Computed values

Within SevenNet-0 (machine-learned potential), LiZnNbO4 (space group P4122) (+1% biaxial strain in the (100) plane) is found to have an E(ε) − E(0) of 1.291 meV per atom and an average of the two in-plane principal stresses (tension taken as positive) of 1.770 GPa.